formula	system	theory	remark	segregation energy from the film's middle (negative if favorable) [eV per Ca]
slab model of the orthorhombic Pca21 ZrO2 (001) surface (free-standing, 6 cation layers)	polar axis [001], 1×2 slab with 2 OH⁻ added to the positively poled face and 2 H⁺ to the negatively poled face, 1 Zr replaced by Ca and 1 O removed per 53 Å² cell, Ca in the outermost cation layer of the negatively poled face	r²SCAN on r²SCAN+rVV10 geometries	the same calculation in r2SCAN+rVV10 missed its lab check; includes a lasting rearrangement of the host; includes a rearrangement of a face with the dopants in the middle	-0.701